Computed values

We ran transition-state theory on ωB97M-V//r2SCAN+rVV10 on the reaction O-[C3H9Si]* + ZrCl4 → O-ZrCl3* + [C3H9Si]Cl at a full inhibitor layer of (dimethylamino)trimethylsilane (bound by SiMe3(NMe2) + H* → SiC3H9* + C2H7N; 2.8 per nm²) on amorphous SiO$_{2}$ with 4.1 OH/nm² (10 Pa gas pressure, 1.45 nm² cell) (remark: not checked against measurements; one patch of a glass that a learned potential made; the slab has a lower form; with estimated vibrations) and found that its lg(k/s⁻¹) for the reaction starting from the adsorbed state, 250 °C is -3.2.
When V_O with 2 added H near the a-Al$_{2}$O$_{3}$/a-In$_{3}$GaZn$_{2}$O$_{8}$ interface (a-Al$_{2}$O$_{3}$ side of interface 1, d = 0.4 Å) is calculated with TASK (remark: one site in one model; the passivant doesn't stay bonded at the defect; the same calculation in HSE06 missed its lab check), the (+4/+2) charge transition level above the a-In$_{3}$GaZn$_{2}$O$_{8}$ VBM is 1.73 eV.
When the reaction CH3* + H* → CH4(g) (recombinative desorption) at two neighbouring atoms of a step's edge (Si-CH3 and Si-H) on otherwise H-covered Si(001)-(2×1) with SB steps (nonrebonded) (4.73 nm² surface cell) is calculated with rev-vdW-DF2//r2SCAN+rVV10 (remark: r2SCAN+rVV10 missed its lab check on barriers; a spin crossing wasn't calculated; a state with two lone dangling bonds may have a lower, spin-polarized form), the activation barrier is 2.81 eV.
When the etch step *AuBr + *Br → AuBr2(g) (the Au is an adatom, and takes Br from the terrace) on Au(111) with 3.4 Br per nm² on its terrace (1.16 nm² cell) is calculated with r2SCAN+rVV10 (remark: not checked against measurements; the open-shell product is less sure), the reaction energy with the separated products as the final state is 2.53 eV and the desorption energy (E$_{des}$) of the gas-phase product is 3.03 eV.
When the reaction Al(hfac)3* → Al vacancy + Al(hfac)3(g) at a top Al atom (originally bonded to 5 F) on amorphous AlF$_{3}$ (1.39 nm² surface cell) is calculated with rev-vdW-DF2//r2SCAN+rVV10 (remark: not checked against measurements; a state may be metastable; crowded by its periodic images; one site of one small amorphous model), the energy cost of releasing the etch product from the surface into the gas phase is 2.13 eV.
When a polar o-phase (Pca21) HfO$_{2}$ (101) film with 8 layers of metal ions and vacuum on both sides (P along c, adsorption of 1 OH⁻ on the P+ surface and 1 H⁺ on the P− surface per 36 Å²) is calculated with r2SCAN+rVV10 (remark: not checked against measurements), the average bond distance in metal layer 1 counting from the positively polarised surface is 2.071 angstrom, the average bond distance in metal layer 2 counting from the positively polarised surface is 2.159 angstrom, the average bond distance in metal layer 3 counting from the positively polarised surface is 2.141 angstrom, the average bond distance in metal layer 4 counting from the positively polarised surface is 2.132 angstrom, the average bond distance in metal layer 5 counting from the positively polarised surface is 2.132 angstrom and the average bond distance in metal layer 6 counting from the positively polarised surface is 2.131 angstrom.
When the aqueous cleavage of the Si-Si bond of SiHF2-SiH3 (a cluster model of silicon) by F⁻ (3 further explicit waters, etchant at 1 mol/L, associative path) is calculated with r2SCAN-D4/SMD//B3LYP-D4 (remark: this method missed its lab check; in ωB97M-V/SMD it lies below a neighboring minimum, so is no barrier from that side), the G$_{rel}$ of the 4th TS (2 hydrogen transfers, 25 °C, zero at separated reactants) is 14.2 kJ/mol.
When the initial uptake of MoCl5 with no inhibitor on bare TiN(100) surface versus an amorphous SiO$_{2}$ surface with 4.1 OH per nm² (precursor partial pressure 10 Pa) is calculated with transition-state theory on optB88-vdW//r2SCAN+rVV10 (no better than guessing on published processes) (remark: r2SCAN+rVV10 missed its lab check on sticking probabilities; first steps on ideal surfaces, not a film's selectivity; one patch of a glass that a learned potential made; the slab has a lower form; this approach missed its lab check on selectivity; uptake on SiO2 may be too low; uptake on TiN(100) may be too high), the decades of uptake selectivity, TiN(100) over SiO$_{2}$, at 250 °C is 0.0, the decades of uptake selectivity, TiN(100) over SiO$_{2}$, at 400 °C is 0.4 and the decades of uptake selectivity, TiN(100) over SiO$_{2}$, at 550 °C is 1.0.
We ran r2SCAN+rVV10 on single Li atom on freestanding 1T-HfSe$_{2}$ monolayer with two Se vacancies at nearest sites on opposite faces (where the adatom comes to rest) and found that its net Bader charge of Li is 0.89 e, its Hirshfeld magnetic moment of Li is 0.02 μ_B, its spin moment of the whole cell (N↑ − N↓) is 1 μ_B, its distance of closest approach between Li and Se atoms is 2.51 angstrom and its distance of closest approach between Li and Hf atoms is 3.19 angstrom.
When gaseous AlCl(NH2) (name: amidochloroaluminium) is calculated with ωB97M-V//ωB97X-D3(BJ) (remark: not checked against measurements), the vertical IP is 8.19 eV, the adiabatic IE is 7.16 eV, the E(neutral) − E(anion) with both at the neutral equilibrium geometry is 1.33 eV, the adiabatic EA is 1.79 eV and the vertical photodetachment energy of the anion is 2.21 eV.
We ran rev-vdW-DF2 on the dissociation of adsorbed CH$_{3}$CH into adsorbed CH$_{3}$C and H on the Al/Sc-terminated Al$_{3}$Sc(111) surface and found that its breaking C-H bond distance at the TS is 1.71 angstrom, its ν‡ (magnitude of the imaginary frequency, fixed slab) is 1026 cm^-1, its Bader charge on the adsorbate in the transition state (net) is -1.91 e and its change in forward activation energy on including zero-point energy is -0.17 eV.
We ran r²SCAN on an O atom (bonded to 1 In and 2 Ga; 2.97 Å from the defect) at an O vacancy holding one H (charge -1; as H on metal; the missing O was bonded to 2 In and 1 Ga; nearest metals Ga at 2.0 Å, In at 2.6 Å, In at 2.9 Å, Ga at 2.9 Å and Zn at 3.3 Å) in low-density non-crystalline InGaZnO$_{4}$ (mass density 5.53 g/cm³) (remark: not checked against measurements; a learned potential made the glass; metals trap two of the electrons, and in HSE06 such forms are almost never as stable as charge +1; without the cell's charged background, about 0.2 eV higher per unit of positive charge; with the core hole its sign may differ) and found that its initial-state ΔBE(O 1s) vs. the O mean in the defect-free film is 0.16 eV and its initial-state O 1s core-level binding energy shift relative to the same atom in the defect-free structure is 0.41 eV.